DFT results

With r²SCAN, we obtain for Mg3HfZr2N6 in C2/m a mean atoms-in-molecules (AIM) basin volume for Mg of 4.9 Å3, a mean atoms-in-molecules (AIM) basin volume for Hf of 10.2 Å3, a mean atoms-in-molecules (AIM) basin volume for Zr of 10.3 Å3 and a mean atoms-in-molecules (AIM) basin volume for N of 15.2 Å3.

Calculations on ordered Ba0.5Sr0.5Fe2O4 in Imm2, No. 44 with r²SCAN+U yield a mean atoms-in-molecules (AIM) basin volume for Ba of 25.8 Å3, a mean atoms-in-molecules (AIM) basin volume for Sr of 16.8 Å3, a mean atoms-in-molecules (AIM) basin volume for Fe of 9.8 Å3 and a mean atoms-in-molecules (AIM) basin volume for O of 16.0 Å3.

With r²SCAN, we obtain for Ag2ZnSiSe4 in I-4 an average Ag Bader charge of 0.36 e, an average Zn Bader charge of 0.84 e, an average Si Bader charge of 2.19 e and an average Se Bader charge of -0.93 e.

With r²SCAN, we obtain for Fr2KZrOF5 in I4mm a F 2p electron count per atom (filled states) of 5.7 and an occupied F 2p band center relative to the valence band maximum of -3.00 eV.

With r²SCAN shifted to the HSE06 gap, we obtain for RuSe2 in Pnnm, No. 58 a static refractive index n(0) of 3.82, an electronic contribution to the dielectric constant of 14.6, a refractive index at a wavelength of 589 nm of 5.20, a Δn(λ → ∞) of 0.348, a birefringence at 589 nm of 0.993 and a photon energy at which the direct absorption coefficient reaches 1 μm⁻¹ of 1.99 eV.

With r²SCAN+U, we obtain for InPuSn2Cl8 in P-1, No. 2 a spontaneous magnetization of 0.15 T.

Calculations on Cs2IrI2Cl4 in I4/mmm, No. 139 with r²SCAN+rVV10 yield a magnetic moment at the Ir site of 0.45 μB and a magnetic moment at the I site of 0.09 μB.

With r²SCAN, we obtain for LaCuAu4In2 in R-3m, No. 166 a Fermi-level density of states g(E_F) in the presence of SOC of 0.36 per eV per atom.

With r²SCAN+rVV10, we obtain for GeNbTe4 in Cmc21 a volume of 28 Å3/atom.

Calculations on CaRu2P2 in I4/mmm, No. 139 with HSE yield a calculated bandgap energy of 0.0 eV.

Calculations on CsAg7S4 in P4/n, No. 85 with r²SCAN yield a Cs 5p electron count per atom (filled states) of 6.0, an occupied Cs 5p band center relative to the valence band maximum of -8.45 eV, an Ag 4d electron count per atom (filled states) of 9.8, an occupied Ag 4d band center relative to the valence band maximum of -3.91 eV, a S 3p electron count per atom (filled states) of 5.0 and an occupied S 3p band center relative to the valence band maximum of -2.95 eV.

With r²SCAN, we obtain for RuRh4 in I4/m, No. 87 an imaginary part of the interband dielectric function at 3 eV of 18 and an imaginary part of the interband dielectric function at 5 eV of 3.9.